Computed values

PBE+D3(BJ) gives a sheet of Sb2Se2Te [R-3m] (1 layer) an orientationally averaged effective hole mass (harmonic average) of 0.661 m0. PBEsol+D3(BJ) gives a two-dimensional (2D) nanosheet of GaS [R-3m, rhombohedral] (1 layer) a VBM depth below vacuum of 6.32 eV. In experiments on GaS (P63/mmc), the ionisation energy is 6.5 eV. DFT (PBEsol) predicts that InGaAlN3 [P3m1, trigonal] has a K_0 of 169 GPa. SevenNet-0 (machine-learned potential) predicts that a neutral Sn self-interstitial in AuCu3-type YSn3 [Pm-3m, cubic] (32-atom cell, Y-rich) has a ΔE_f of 2.09 eV. PBE0 predicts that PbCdHgZn3Se6 [Cm, monoclinic] (remark: doubtful: it includes the strain energy of another functional's geometry) has a mixing energy relative to PbCd2Zn3Se6 and PbHg2Zn3Se6 in the Cm structure of 1.870 meV/atom. r2SCAN meta-GGA gives a neutral Se-site vacancy (next to 2 Nb and 1 W) in a sheet of NbWS2Se2 (36-atom cell, from the pure elements) (remark: doubtful: it includes the strain energy of another functional's geometry) a ΔE_f of 2.36 eV. WC predicts that a neutral Mg-on-Zn antisite defect in Mg2ZnO3 [P-3m1, trigonal] (24-atom cell, from the pure elements) (remark: doubtful: it includes the strain energy of another functional's geometry) has a ΔE_f of -2.72 eV. r2SCAN meta-GGA gives Hf2ZrSe3Te3 [P3m1, trigonal] a near-Fermi-level density of states (DOS, window half-width ≈ 0.4 eV) of 0.167 states/eV per atom. DFT (PBE) predicts that the (11-20) face of MoN [P63/mmc, hexagonal] (4.3 Å film) has a work function φ of 4.05 eV. When MoN (phase not stated) is measured, the work function is 5.33 eV (capacitor top electrode material). DFT (PBE) gives ordered Ba0.5Sr0.5Hf0.25Zr0.75O3 [P4mm, tetragonal] (remark: doubtful: it includes the strain energy of another functional's geometry) a ΔH_f of -3.48 eV atom⁻¹. DFT (PBE) gives a neutral Si vacancy in SiO2 [P6322] (36-atom cell, O-rich) a ΔE_f of 7.73 eV. DFT (PBEsol) predicts that the (11-20) face of AuAlTe2 [R3m, rhombohedral] (8.9 Å film) has a calculated E_g^dir of 1.412 eV.